Q: What does PBEsol give for ordered Zn0.2Cd0.2Hg0.6S0.2Te0.8 (Cm)?
A: The ΔEf is -0.25 eV/atom.

Task: estimate the r2SCAN result for B5N4As (Imm2) (remark: doubtful: two programs disagree under PBEsol).
Answer: a-axis lattice constant 2.728 Å and lattice constant b 13.81 Å

Q: What does r2SCAN give for Co7Al (Fm-3m) (-0.75% uniaxial strain along [001])?
A: The ρ_calc is 8.211 g/cm³, the mean nearest-neighbour distance is 2.500 Å, the shortest bond length from Al to its first coordination sphere is 2.500 Å, the maximum distance from Al to its first-shell neighbors is 2.514 Å and the average transverse strain is 0.347 %.

Task: estimate the r2SCAN result for scheelite-type barium molybdate (I41/a) (+2.4% uniaxial strain along [100]).
Answer: softest optical mode frequency at q = 0 (negative if unstable) 78.23 cm-1, ε∞ (isotropic average) 3.368 and directionally averaged long-wavelength refractive index 1.835

Task: estimate the SevenNet-l3i5 (machine-learned potential) result for Ba2PdPtTe2 (Pc).
Answer: compression modulus 60 GPa

Task: estimate the r2SCAN result for LiAuH2 (R-3m) (+3% uniaxial strain along [0001]).
Answer: average transverse strain -0.630 %

Task: estimate the MACE-MPA-0+D3(BJ) (machine-learned potential) result for arsenic sulfoiodide (C2/m) (on the lattice of SbSI).
Answer: softest optical mode frequency at q = 0 (negative if unstable) -60.07 cm-1

Q: What does r2SCAN give for YNi2Si2 (I4/mmm) (+2% biaxial strain in the (110) plane, other dimensions held)?
A: The softest optical mode frequency at q = 0 (negative if unstable) is 127.8 cm-1.

Q: What does LDA give for Sr2NiGe (R3m)?
A: The N(E) within ~0.2 eV of EF is 0.838 states/eV per atom and the average Fermi velocity is 2.393 10⁵ m/s.

Task: estimate the LDA result for Cd2LaZn3 (P6/mmm).
Answer: average volume per atom 19.1 Å³/atom

Task: estimate the r2SCAN+rVV10 result for Pt4Pd6LiCu (I4/mmm).
Answer: average volume per atom 14.2 Å³/atom

Task: estimate the r2SCAN result for CdSnF6 (Fm-3m).
Answer: softest optical mode frequency at q = 0 (negative if unstable) -46.18 cm-1, ε∞ (isotropic average) 1.994, directionally averaged long-wavelength refractive index 1.412 and refractive index difference ne − no 0.000